{"formula": "YCoB2O6", "sg": "C2/c, #15", "xc": "r2SCAN+U", "net moment [μB per atom]": 0.0}
{"formula": "Cu3InAlBi3", "sg": "P-1, #2", "xc": "r2SCAN+rVV10", "density [g/cm³]": 8.54, "energy above competing phases [meV/atom]": 47, "cohesive energy [eV/atom]": 3.36, "states at Fermi level [per eV per atom]": 0.26}